First-principles data

Crystal & Symmetry & System & Theory & Remark & Result \\
\hline
wurtzite ZnO & - & substitutional nickel on the zinc site (Ni$_\text{Zn}$), net spin moment: 3 μB for charge +1, 2 μB for charge 0 & HISS & from an extrapolated curve; such barriers missed their lab check, and real ones can be far lower & classical electron trapping barrier from configuration-coordinate potential energy curves, defect charge +1 before capture 0.38 eV \\
4H-SiC & P6$_{3}$mc & substitutional titanium on the silicon site next to substitutional magnesium on the silicon site (Ti$_\text{Si}$–Mg$_\text{Si}$), Si(h) and Si(k) sites, total magnetization 3 μ_B (q = +1) and 2 μ_B (q = 0) & DD-r2SCAN & the spin is unsure; the pair isn't bound at some charges; such barriers missed their lab check, and real ones can be far lower & E$_{b}$,p (classical, CC diagram, q = 0 before capture) 0.00 eV; ΔE$_{b}$ for h⁺ capture (Marcus), initial charge state 0 0.00 eV \\
monoclinic HfO$_{2}$ & P2$_{1}$/c & interstitial hydrogen atom next to the hafnium vacancy (H$_\text{i}$–V$_\text{Hf}$), M$_{tot}$ = 0 μ_B at q = +1, M$_{tot}$ = 1 μ_B at q = 0, metastable state at q = +1 & HISS & may be a broken-symmetry spin state; the host also self-traps holes; from an extrapolated curve; such barriers missed their lab check, and real ones can be far lower & E$_{b}$,p (classical, CC diagram, q = 0 before capture) 0.08 eV; ΔE$_{b}$ for h⁺ capture (Marcus), initial charge state 0 0.08 eV \\
monoclinic ZrO$_{2}$ & P2$_{1}$/c & substitutional tin on the zirconium site (Sn$_\text{Zr}$), net spin moment: 0 μB for charge 0, 1 μB for charge -1 & HISS & one charge is never the lowest (negative U); from an extrapolated curve; such barriers missed their lab check, and real ones can be far lower & classical electron trapping barrier from configuration-coordinate potential energy curves, defect charge 0 before capture 0.04 eV; electron capture barrier from Marcus theory (initial charge state 0) 0.06 eV \\
monoclinic Ga$_{2}$O$_{3}$ & - & oxygen vacancy next to substitutional lithium on the gallium site (V$_\text{O}$–Li$_\text{Ga}$), Ga site: 4-fold O coordination, mean distance 1.84 Å, O site: 3-fold Ga coordination, mean distance 1.91 Å, net moment 2 μB (q = +2) and 1 μB (q = +1) & DD-r2SCAN & the host also self-traps holes; from an extrapolated curve; such barriers missed their lab check, and real ones can be far lower & E$_{b}$,p (classical, CC diagram, q = +1 before capture) 0.00 eV \\
bixbyite In$_{2}$O$_{3}$ & Ia-3 & indium vacancy next to substitutional molybdenum on the indium site (V$_\text{In}$–Mo$_\text{In}$), first In site 6-coordinate by O, mean 2.19 Å, second In site 6-coordinate by O, mean 2.19 Å, spin-only moments 0 μB (charge +2) and 1 μB (charge +1), charge +1 in a higher-lying local minimum & DFT (r2SCAN) & one charge is never the lowest (negative U); the host also self-traps holes; such barriers missed their lab check, and real ones can be far lower & E$_{b}$,p (classical, CC diagram, q = +1 before capture) 0.17 eV \\
hexagonal La$_{2}$O$_{3}$ & P-3m1 & substitutional germanium on the lanthanum site (Ge$_\text{La}$), net spin moment: 0 μB for charge +1, 1 μB for charge 0 & DFT (r2SCAN) & one charge is never the lowest (negative U); the host also self-traps holes; such barriers missed their lab check, and real ones can be far lower & E$_{b}$,p (classical, CC diagram, q = 0 before capture) 0.35 eV \\
antiferrodistortive SrTiO$_{3}$ & - & substitutional gold on the titanium site (Au$_\text{Ti}$), net spin moment: 1 μB for charge 0, 0 μB for charge -1 & DD-r2SCAN & one charge is never the lowest (negative U); depends on the cell's size; may include a distortion of the host itself; such barriers missed their lab check, and real ones can be far lower & classical electron trapping barrier from configuration-coordinate potential energy curves, defect charge 0 before capture 0.05 eV; electron capture barrier from Marcus theory (initial charge state 0) 0.05 eV; E$_{b}$,p (classical, CC diagram, q = -1 before capture) 0.22 eV; ΔE$_{b}$ for h⁺ capture (Marcus), initial charge state -1 0.14 eV \\